r2SCAN+rVV10 predicts that Zn-site Ag (Ag_{Zn}) in ZnGeO3 in Pnma (site fraction 1/8) has a substitution energy of 4.07 eV.